Calculated properties

| Compound | Symmetry | Theory | Result | measured |
|---|---|---|---|---|
| fluorite-type SnO2 | - | r²SCAN | calculated density 7.648 g/cm³ | SnO2 (tetragonal, P42/mnm): density = 6950 kg/m³ (293 K) |
| Ga3Ge2 | R-3m | rVV10 | calculated density 5.809 g/cm³; average nearest-neighbor distance 3.040 Å; lattice constant a 3.040 Å; c 37.97 Å; mean bond length between the Ga site and its 12 nearest neighbours 3.063 Å | - |
| SnHfSiO6 | P2 | LDA | calculated density 3.973 g/cm³; average nearest-neighbor distance 1.750 Å; lattice constant a 5.547 Å; cell parameter along the b axis 6.273 Å; c 5.673 Å; cell angle beta (conventional cell) 116.9 degrees | - |
| MgCdAlGa3S8 | R3m | PBEsol | calculated density 3.835 g/cm³; average nearest-neighbor distance 2.436 Å; lattice constant a 7.285 Å; c 17.79 Å; mean bond length between the S site and its 4 nearest neighbours 2.451 Å | - |
| InGa2Sb3 | Imm2 | PBE | calculated density 5.344 g/cm³; average nearest-neighbor distance 2.718 Å; lattice constant a 4.493 Å; cell parameter along the b axis 13.48 Å; c 6.358 Å; mean bond length between the Sb site and its 4 nearest neighbours 2.754 Å | - |
| SrNb3S6 | R3m | PBE | calculated density 4.714 g/cm³; average nearest-neighbor distance 2.512 Å; lattice constant a 14.35 Å; c 3.310 Å; mean bond length between the S site and its 3 nearest neighbours 2.505 Å | - |
| Sr2TiBiO6 | P4/mmm | LDA | calculated density 6.523 g/cm³; average nearest-neighbor distance 2.140 Å; lattice constant a 5.740 Å; c 4.081 Å; mean bond length between the Bi site and its 6 nearest neighbours 2.113 Å | - |
| InGaAsBi | Cm | PBEsol | calculated density 6.527 g/cm³; average nearest-neighbor distance 2.592 Å; lattice constant a 14.52 Å; cell parameter along the b axis 4.366 Å; c 7.632 Å; cell angle beta (conventional cell) 99.90 degrees | - |